Crystal  System  Method  Remark  Energy relative to AbBcA BcCaB stacking [meV per unit cell]  Interlayer gap Δz between the interfacial atomic planes [Å]  Dipole potential step (upper vacuum relative to lower vacuum) [mV]
a bilayer of α-In2Se3-type In2S3 (fourfold side down) in AbBcA AbBcA stacking  sites lettered from the bottom, anions in capitals  r2SCAN+rVV10  not checked against measurements; rough, as the gap is nearly or fully closed; a layer's own planes slip at some shifts, so it may keep its form only by symmetry  88.58  3.787  -3161.0